Compound, Space group, Functional, Complexity factor of the holes in HSE06, "Hole mass in HSE06, in the lightest direction [mₑ]", "Hole mass in HSE06, in the heaviest direction [mₑ]", "Least vertical distance from the holes' band to the next, near its edge, in HSE06 [eV]", Assured complexity factor of the holes in HSE06, Assured density-of-states mass of the holes in HSE06 [mₑ]
Pb₂Te₅, P1, HSE06, 1.7, 0.27, 0.94, 0.32, 1.4, 0.52